Calculated properties

| Compound | Space group | Case | Method | Result | experiment |
|---|---|---|---|---|---|
| Ag6Si2O7 | P2/c | +3% uniaxial strain along [010] | r2SCAN | lattice constant a 7.880 Å; lattice constant b 5.446 Å; lattice constant c 10.49 Å; density 6.635 g/cm³; mean distance to the nearest neighbour 1.875 Å; shortest distance from Ag to its first shell of neighbours 2.173 Å | unstrained Ag6Si2O7 (monoclinic, P2/c): density 6.58 g/cm³ (single crystal) |
| CsTlTaCl6 | P3m1 | - | r2SCAN | lattice constant a 7.109 Å; lattice constant c 5.996 Å; density 4.625 g/cm³; mean distance to the nearest neighbour 2.628 Å; shortest distance from Tl to its first shell of neighbours 3.248 Å; longest distance from Tl to its first shell of neighbours 3.565 Å | - |
| CuRh2Hf | No. 123 | - | r2SCAN | lattice constant a 4.007 Å; lattice constant c 3.623 Å; density 12.79 g/cm³; mean distance to the nearest neighbour 2.701 Å | - |
| SiGe7 | No. 115 | -1.5% uniaxial strain along [001] | r2SCAN | lattice constant a 4.006 Å; lattice constant c 11.10 Å; density 5.003 g/cm³; mean distance to the nearest neighbour 2.431 Å; shortest distance from Ge to its first shell of neighbours 2.410 Å; longest distance from Ge to its first shell of neighbours 2.448 Å | - |
| CuFe2ScZr2 | No. 107 | +3.6% biaxial strain in the (110) plane | r2SCAN | lattice constant a 4.471 Å; lattice constant c 20.29 Å; density 6.604 g/cm³; mean distance to the nearest neighbour 2.746 Å; shortest distance from Sc to its first shell of neighbours 2.755 Å; longest distance from Sc to its first shell of neighbours 3.683 Å | - |
| NiCu3Ti12 | No. 139 | - | r2SCAN | lattice constant a 5.787 Å; lattice constant c 14.86 Å; density 5.496 g/cm³; mean distance to the nearest neighbour 2.708 Å; shortest distance from Ni to its first shell of neighbours 2.651 Å; longest distance from Ni to its first shell of neighbours 2.894 Å | - |
| TlHBr2 | No. 140 | - | HSE06 | lattice constant a 7.495 Å; lattice constant c 8.375 Å; density 5.156 g/cm³; mean distance to the nearest neighbour 2.151 Å; shortest distance from Tl to its first shell of neighbours 3.509 Å; longest distance from Tl to its first shell of neighbours 3.509 Å | - |
| C6H10S2 | No. 14 | -0.75% biaxial strain in the (001) plane | HSE06+D3 | lattice constant a 5.216 Å; lattice constant b 13.74 Å; lattice constant c 11.54 Å; density 1.259 g/cm³; mean distance to the nearest neighbour 1.169 Å; shortest distance from C to its first shell of neighbours 1.082 Å | - |
| Cr4CP3 | No. 5 | at 12 GPa | r2SCAN | lattice constant a 7.983 Å; lattice constant b 7.648 Å; lattice constant c 5.766 Å; density 6.324 g/cm³; mean distance to the nearest neighbour 2.115 Å; shortest distance from Cr to its first shell of neighbours 2.013 Å | - |
| Cr3Sn2Se8 | No. 12 | - | PBEsol | lattice constant a 13.49 Å; lattice constant b 7.409 Å; lattice constant c 6.262 Å; density 5.742 g/cm³; mean distance to the nearest neighbour 2.521 Å; β of the conventional cell 108.6 ° | - |
| TiCu3Al2 | P63/mmc | - | r2SCAN | lattice constant a 4.103 Å; lattice constant c 11.10 Å; density 6.002 g/cm³; mean distance to the nearest neighbour 2.491 Å | - |
| CuHfSi2 | No. 129 | - | r2SCAN | lattice constant a 3.666 Å; lattice constant c 8.961 Å; density 8.223 g/cm³; mean distance to the nearest neighbour 2.524 Å | a = 3.732, c = 8.99 Å (AsCuSiZr type, X-ray diffraction) |
| Zn5SeTe4 | No. 8 | +2% uniaxial strain along [001] | r2SCAN | lattice constant a 14.14 Å; lattice constant b 4.248 Å; lattice constant c 10.64 Å; density 5.508 g/cm³; mean distance to the nearest neighbour 2.579 Å; shortest distance from Te to its first shell of neighbours 2.638 Å | - |
| VLuNO | No. 123 | +1.5% biaxial strain in the (001) plane | HSE06 | lattice constant a 3.302 Å; lattice constant c 4.460 Å; density 8.736 g/cm³; mean distance to the nearest neighbour 2.230 Å; shortest distance from O to its first shell of neighbours 2.230 Å; longest distance from O to its first shell of neighbours 2.335 Å | - |
| Mo10CuRhAl4 | I-42m | - | r2SCAN | lattice constant a 6.907 Å; lattice constant c 10.05 Å; density 8.545 g/cm³; mean distance to the nearest neighbour 2.512 Å | - |
| Fe5Sc | No. 191 | - | r2SCAN | lattice constant a 4.933 Å; density 6.429 g/cm³; mean distance to the nearest neighbour 2.512 Å; shortest distance from Fe to its first shell of neighbours 2.444 Å; longest distance from Fe to its first shell of neighbours 2.466 Å | - |